Compound & Space group & Theory & S-wave velocity of the polycrystalline material [km s⁻¹] & Debye characteristic temperature from elastic data [K] \\
\hline
Sr$_{2}$Ag$_{2}$ZrSe$_{3}$S$_{2}$ & C2/m, no. 12 & SevenNet-0+D3(BJ) (machine-learned potential) & 1.926 & 224.6 \\